{"formula": "alpha-quartz GeO₂", "sg": "P3₁21", "case": "Mo interstitial defect", "xc": "DD-RSH-CAM", "remark": "a lower state may be missing; the carriers may be the host's own; a charge may not be stable; this method missed its lab check", "highest stable charge state [e]": 6}
{"formula": "gaseous Ir(NH2)3", "case": "name: triamidoiridium", "xc": "B2GP-PLYP-D3(BJ)//ωB97X-D3(BJ)", "remark": "not checked against measurements", "ionization energy without geometry relaxation [eV]": 7.65, "AIE [eV]": 7.68, "AEA [eV]": -0.09, "VDE (anion) [eV]": 1.15}
{"formula": "hexagonal GaN", "case": "complex formed by a Ga vacancy defect and substitutional B on the Ga site, total magnetic moment 3 μB for q = 0 and 2 μB for q = -1, metastable configuration at q = -1", "xc": "DD-r²SCAN", "remark": "the spin is unsure; the carrier changes its orbital on the way; such barriers missed their lab check, and real ones can be far lower", "Marcus barrier for electron capture in charge state 0 [eV]": 0.87}
{"formula": "amorphous Ga₂O₃ (a-Ga₂O₃)", "case": "Ga atom (bonded to 4 O at 1.82 to 1.89 Å) (the higher in coupling of 2 such), sample 3, generated by quenching, no defect introduced", "xc": "LAK on r²SCAN geometries", "remark": "such values missed their lab check; a learned potential made the glass", "nuclear quadrupole coupling constant C_Q of ⁷¹Ga [MHz]": 24.1}
{"formula": "surface reaction BH(ads) → B(ads) + H(ads) on Co(0001)", "xc": "RPBE//rev-vdW-DF2", "remark": "not checked against measurements", "reaction energy at infinite separation of the adsorbed species [eV]": 0.43}
{"formula": "wurtzite ZnO", "sg": "P63mc", "case": "Cu on Zn's site next to a vacancy of O, charge +2, spin 1/2, about Cs symmetry, nucleus: O with 4 Zn at 1.97 to 1.98 Å, 5.07 Å from the atom with the most spin", "xc": "HSE06", "¹⁷O hyperfine coupling (Axx + Ayy + Azz)/3 [MHz]": -1.46, "¹⁷O axial hyperfine parameter b with A∥ = a + 2b [MHz]": -0.73, "quadrupolar coupling constant χ of oxygen-17 [MHz]": -0.58, "EFG asymmetry (Vxx − Vyy)/Vzz": 0.08, "net spin within the atom's Voronoi cell [electrons]": 0.004, "p contribution to the site's PAW-sphere spin magnetisation [electrons]": 0.003}
{"formula": "vanadium silicide VSi₂", "sg": "P6₂22", "case": "phosphorus displaced off-center from the vanadium lattice site", "xc": "r²SCAN", "Ω_rel (supercell size: 243 sites) [Å^3]": 6.2, "nearest defect atom–Si distance [Å]": 2.26, "P defect-atom offset from the site center, Δr [Å]": 0.73, "Bader charge on the P point-defect atom [e]": -1.21}
{"formula": "OH/NH-terminated β-Si₃N₄(0001) (6.0 OH/nm², 6.0 NH/nm²)", "case": "etch step (*N)2(*NH)SiF + HF(g) → (*N)2SiF2···*NH2 (HF adding across the Si-N back bond (to *NH)), periodic slab with a lateral area of 1.50 nm²", "xc": "transition-state theory on r²SCAN+rVV10", "remark": "this method missed its lab check on barriers; the surface is metastable, as it has a lower form", "log₁₀ of the barrier-crossing rate (s⁻¹ per free site) from the gas phase at 25 °C and 1 Torr": -9.8, "log₁₀ of the barrier-crossing rate (s⁻¹ per free site) from the gas phase at 250 °C and 1 Torr": -4.6, "log₁₀ of the barrier-crossing rate (s⁻¹ per free site) from the gas phase at 600 °C and 1 Torr": -1.8, "log10 of the forward rate constant (s⁻¹) at 25 °C, starting from the adsorbed reactant": -7.4, "log10 of the forward rate constant (s⁻¹) at 250 °C, starting from the adsorbed reactant": 1.0, "log10 of the forward rate constant (s⁻¹) at 600 °C, starting from the adsorbed reactant": 5.4}
{"formula": "Ru", "sg": "Fm3̄m", "case": "Nb_Ru at the (111) CTB", "xc": "RPBE on r²SCAN geometries", "remark": "not checked against measurements", "segregation energy at the site closest to the fault plane (negative = bound) [eV]": 0.052, "segregation energy at the lowest-energy site near the fault (negative = bound) [eV]": -0.056}
{"formula": "amorphous SiO₂ with a methylated surface, used as a model of SiOCH, having 2.8 Si-CH₃ and 1.4 OH per square nanometer", "case": "2,2,6,6-tetramethyl-3,5-heptanedione (enol) adsorbed, lateral cell area: 1.45 nm²", "xc": "transition-state theory on ωB97M-V//r²SCAN+rVV10", "remark": "not checked against measurements; one patch of a glass that a learned potential made; the slab may have a lower form", "Arrhenius activation energy for molecular desorption (250 °C) [eV]": 1.04, "log10 of the rate coefficient for molecular desorption in s⁻¹ at 150 °C": 6.5, "log10 of the rate coefficient for molecular desorption in s⁻¹ at 250 °C": 8.8, "log10 of the rate coefficient for molecular desorption in s⁻¹ at 350 °C": 10.4, "log10 of the rate coefficient for molecular desorption in s⁻¹ at 450 °C": 11.6}
{"formula": "reaction Ni(dmap)2* + H* → Ni(dmap)* + Hdmap* on Ni-terminated δ-Ni2Si(100) (axes b < a < c)", "case": "Hdmap: 1-dimethylamino-2-propanol, dmap: 1-dimethylamino-2-propoxide", "xc": "RPBE//rev-vdW-DF2", "remark": "a lower path, on which other bonds change too, may exist; only an estimate, as no saddle converged", "activation energy relative to the separately adsorbed reactants [eV]": 1.01}
{"formula": "bare W(110)", "case": "reaction MoO2Cl2 → MoO2Cl* + Cl* at a full inhibitor layer of bis(dimethylamino)dimethylsilane (bound by SiMe2(NMe2)2 → SiC4H12N* + C2H6N*; 1.3 per nm²), 1.48 nm² cell", "xc": "rev-vdW-DF2//r²SCAN+rVV10", "remark": "not checked against measurements; other bonds change too", "ΔEr for forming the adsorbed products from the non-interacting reactants [eV]": -3.83}
{"formula": "gas-phase dissociative ionization e⁻ + Mo(NtBu)2(NMe2) → Mo(NtBu)(NMe2)⁺ + NtBu + 2 e⁻", "xc": "r²SCAN-D4//ωB97X-D3(BJ)", "remark": "not checked against measurements; a ground state's spin is unsure", "thermochemical threshold at 0 K [eV]": 10.90}
{"formula": "a-GaZnO (Ga:Zn = 1:2)", "case": "Ga atom (bonded to 5 O; 3.88 Å from the defect) at interstitial H (charge -1; as H on metal; nearest metals Zn at 1.7 Å, Zn at 1.7 Å, Zn at 2.6 Å, Ga at 2.6 Å and Zn at 3.4 Å)", "xc": "HSE06 on r²SCAN geometries", "remark": "such values missed their lab check; a learned potential made the glass; usually not the lowest form at this charge", "nuclear quadrupole coupling constant C_Q of ⁷¹Ga [MHz]": 8.0}
{"formula": "baddeleyite-type HfO₂", "case": "complex formed by a H interstitial defect and a Hf vacancy defect, charge -1, at a 3-fold site of O, C1 symmetry, local vibrational mode: the 3rd highest of 3, shared by the defect's O and H", "xc": "r²SCAN", "remark": "its lab check passed, but had no case like this; the structure may be metastable in r2SCAN; the structure changed as it relaxed", "harmonic wavenumber shift Δν on substituting ¹⁸O for ¹⁶O at the defect's oxygen site [1/cm]": -19.3, "Δω_harm (¹⁶O → ¹⁸O, one O at 1.47 Å from the defect O) [1/cm]": -15.1}
{"formula": "barium titanium oxide BaTiO₃", "sg": "P4mm", "case": "tetragonal perovskite structure, in tension along [001], other stresses relaxed", "xc": "r²SCAN", "remark": "in r2SCAN the structure is unstable, or nearly so, even before it's strained", "lateral strain in the [100] direction at 1% elongation [%]": -0.2, "lateral strain in the [100] direction at 2.5% elongation [%]": -0.5, "lateral strain in the [100] direction at 5% elongation [%]": -1.0, "lateral strain in the [100] direction at 7.5% elongation [%]": -1.5, "lateral strain in the [100] direction at 8.1% elongation [%]": -1.6, "lateral strain in the [100] direction at 8.8% elongation [%]": -1.7}
{"formula": "a-InGaO (In:Ga = 1:1)", "case": "O atom (bonded to 2 In and 1 Ga; 3.27 Å from the defect) at an O vacancy holding one H (charge +1; as H on metal; the missing O was bonded to 2 In and 1 Ga; nearest metals Ga at 1.7 Å, In at 2.1 Å, In at 2.8 Å, Ga at 3.1 Å and Ga at 3.2 Å)", "xc": "r²SCAN", "remark": "not checked against measurements; a learned potential made the glass; without the cell's charged background, about 0.2 eV higher per unit of positive charge; with the core hole its sign may differ", "O 1s binding energy shift without final-state effects, relative to the O average in the defect-free film [eV]": 0.19, "initial-state chemical shift of the O 1s XPS binding energy from the same atom's defect-free value [eV]": 0.18}
{"formula": "polar orthorhombic (Pca2_1) HfO₂, Sn on 6.25% of cation sites, uncompensated O vacancies on 1.56% of O sites", "case": "stress-free, Hf₃₀Sn₂O₆₃ SQS supercell, one configuration", "xc": "r²SCAN+rVV10", "remark": "not checked against measurements", "bulk modulus (Voigt–Reuss–Hill average) [GPa]": 208, "shear modulus (Voigt–Reuss–Hill average) [GPa]": 113}
{"formula": "gas-phase reaction Co(acac)2 + H2 → CoH(acac) + Hacac", "case": "acac: acetylacetonato", "xc": "ωB97M(2)//PBE0-D3(BJ)", "remark": "not checked against measurements", "reaction enthalpy at 298 K [kJ mol⁻¹]": 185.5}
{"formula": "HNMe2 adsorbed on Si(111), with one CH3 on each top Si atom", "case": "not dissociated, surface concentration 0.87E14 cm-2", "xc": "rev-vdW-DF2//r²SCAN+rVV10", "remark": "not checked against measurements", "adsorption energy E_ads (negative = exothermic) [eV]": -0.26}
{"formula": "surface step CH₃C(N)CH₂O* + O* → CH₃C(N)CHO* + OH* on the (111) face of copper", "xc": "rev-vdW-DF2", "remark": "not checked against measurements", "reaction energy at infinite separation of the adsorbed species [eV]": -0.41}
{"formula": "amorphous phase of InGaZnO₄ (3 K/ps quench)", "case": "In atom (bonded to 6 O at 2.05 to 2.56 Å), sample 2, generated by quenching, no defect introduced", "xc": "r²SCAN with semicore states", "remark": "such values missed their lab check, which had only other elements; a learned potential made the glass", "¹¹⁵In C_Q [MHz]": 343}
{"formula": "amorphous indium gallium zinc oxide with an atomic ratio of In:Ga:Zn = 10:1:1", "case": "O atom (bonded to 4 In at 2.07 to 2.33 Å) (the higher in coupling of 2 such), sample 3, generated by quenching, no defect introduced", "xc": "HSE06 on r²SCAN geometries", "remark": "such values missed their lab check; a learned potential made the glass", "C_Q (e²qQ/h) of ¹⁷O [MHz]": -2.74}
{"formula": "gas-phase dissociative ionization e⁻ + HfCl(OEt) → HfCl + OEt⁺ (rearranged) + 2 e⁻", "xc": "CCSD(T)//ωB97X-D3(BJ)", "remark": "not checked against measurements; the spin-orbit correction may lower a closed shell slightly too much", "thermochemical threshold at 0 K [eV]": 11.78}